HSE gives CsRbLi₄BiSb in #25 (under 2 GPa) a theoretical band gap Eg of 1.24 eV.
DFT-LDA predicts that chalcopyrite ZnGeAs₂ ((110)-plane biaxial strain: +3.6%, cell clamped out of plane) has a total energy per atom referenced to zero strain of 28.61 meV atom⁻¹ and an average in-plane stress (tensile positive) of 5.470 GPa.
PBEsol+DMFT gives Ru4GeSi in P4/mmm a maximum dynamically screened moment of a d shell in the paramagnetic state of 0.232 Bohr magnetons, an instantaneous d-shell moment (maximum over sites) of 1.533 Bohr magnetons and a mass enhancement m*/m of 1.308.
r²SCAN gives CdIn₂GeSbAs₃ in #8 an average volume per atom of 28.4 Å³/atom.